Q: What does DFT (LDA) give for LaIn3 [Pm-3m]?
A: The density of states within about 0.2 eV of the Fermi level is 0.516 states/eV per atom.